Computed values

crystal & symmetry & system & method & result \\
\hline
Se₅Y₆Zn & C2/m, monoclinic & - & hybrid DFT (HSE06) & theoretical band gap 0.0 eV \\
C₂Eu & I4/mmm, tetragonal & (100) slab, 9.5 Å thin film & HISS & theoretical band gap 0.0 eV \\
AlMo₅PtRu & Pmm2, orthorhombic & palladium on the platinum site, substitution level 1/4 & DFT (r2SCAN) & density of states within about 0.4 eV of the Fermi level 0.584 states/eV per atom \\
Sc2AsS & R-3m & - & DFT (PBEsol) & lowest optical phonon at the zone centre (negative if imaginary) 191.0 cm⁻¹ \\